First-principles data

harmonic transition-state theory on RPBE//rev-vdW-DF2 run on the reaction SiHI2* → SiHI* + I* on Mo(321) (remark: no saddle, as the path falls straight to the products; a reactant or product has no intact minimum; further bonds break past the saddle) finished: log10 of the backward rate constant in s⁻¹ (300 °C, per site at unit coverages) = 9.6
harmonic transition-state theory on r²SCAN+rVV10//rev-vdW-DF2 run on cleavage reaction N2H4(a) → 2 NH2(a) on the NH-covered Ru(0001) facet (5.9 NH per square nanometre), in-plane cell area 1.02 nm² (remark: the same calculation in rev-vdW-DF2 missed its lab check on clean surfaces' barriers; the layer rearranges into a lower form than its reference) finished: log10 of the backward rate constant in s⁻¹ (300 °C, per site at unit coverages) = -7.0
harmonic transition-state theory on RPBE//rev-vdW-DF2 run on reaction Ti(N(CH3)2)3(Cp)* → Ti(cyclo[CCHCHCHCH])(N(CH3)2)3* + H* on Si-terminated C49-TiSi2(021) (axes a < c < b) finished: log10 of the backward rate constant in s⁻¹ (300 °C, per site at unit coverages) = 3.7, log10 of the reaction probability per collision from the gas (300 °C) = -24.7